Q: What does PBEsol on r2SCAN+rVV10 geometries give for a freestanding (010)-oriented brookite (Pbca) TiO2 film 7 cation layers thick (indexed on a 9.2 × 5.4 × 5.1 Å cell, bare) (remark: not checked against measurements; these methods wrongly put other TiO2 phases below rutile)?
A: The formation energy from the bulk rutile polymorph (P42/mnm) is 156.9 meV per cation and the total energy of the uncleaved crystal relative to that of bulk rutile (space group P42/mnm) is -41.9 meV per cation.